Calculated properties

orthorhombic (Pca2_1) Hf₀.₅Zr₀.₅O₂(001) ferroelectric capacitor with Ti-terminated TiN(111) electrodes at zero bias, 8 cation planes thick, ordered alloy, rock-salt TiN strained to fit the film, abrupt single-domain model, polarization counted from cubic fluorite, with Mo in place of the metal of the electrode's first plane at its top interface, polarized toward the top interface, at the interface that the polarization points toward; r2SCAN+rVV10 (remark: not checked against measurements); areal density of contacts from the film's Zr to the electrode's Mo 12.6 per nm²; shortest length of contacts from the film's Zr to the electrode's Mo 2.80 Å; mean length of contacts from the film's Zr to the electrode's Mo 3.15 Å